Simulation summary

compound & case & theory & remark & reaction energy for filling the oxygen vacancy with ½F2 (charge state 0 → +1, Fermi level at the CBM, negative if favorable) [eV] & reaction energy for filling the oxygen vacancy with ½F2 (charge state +2 → +1, Fermi level at the CBM, negative if favorable) [eV] \\
\hline
low-density amorphous InGaZnO4 (4.75 g/cm³) with one O atom replaced by F & parent site O, CN = 3: Zn (2.06 Å), In (2.07 Å), In (2.09 Å) & DFT-r2SCAN & a learned potential made the glass; not checked against measurements; one site in one model & -3.63 & -4.26 \\